α-Ge3N4: calculated and measured properties

### Lattice constant a
| source | value | notes |
|---|---|---|
| LDA | 8.172 Å | calculated |
| PBE | 8.303 Å | calculated |
| HSE06 | 8.209 Å | calculated |
| PBEsol | 8.23 Å | calculated |
| r2SCAN | 8.223 Å | calculated |
| expt. | 8.196 Å | α |

### Bulk modulus
| source | value | notes |
|---|---|---|
| PBEsol | 174.1 GPa | calculated |
| PET-MAD-S 1.6 (machine-learned potential) | 179.8 GPa | calculated |
| PET-OMAD-S (machine-learned potential) | 170.5 GPa | calculated |
| MACE-MPA-0 (machine-learned potential) | 161 GPa | calculated |
| r2SCAN+rVV10 | 187 GPa | calculated |
| the RPA on the bulk modulus (on r2SCAN's orbitals) | 188 GPa | calculated |
| r2SCAN | 186 GPa | calculated |
| expt. | 178 GPa | α |

### Density
| source | value | notes |
|---|---|---|
| r2SCAN+rVV10 | 5.27 g/cm³ | calculated |
| HSE06 | 5.25 g/cm³ | calculated |
| PBE | 5.075 g/cm³ | calculated |
| LDA | 5.317 g/cm³ | calculated |
| r2SCAN | 5.24 g/cm³ | calculated |
| PBEsol | 5.212 g/cm³ | calculated |
| expt. | 5.25 g/cm³ | α |

### Lattice constant c
| source | value | notes |
|---|---|---|
| PBEsol | 5.951 Å | calculated |
| PBE | 6.004 Å | calculated |
| r2SCAN | 5.945 Å | calculated |
| HSE06 | 5.935 Å | calculated |
| LDA | 5.908 Å | calculated |
| expt. | 5.93 Å | α |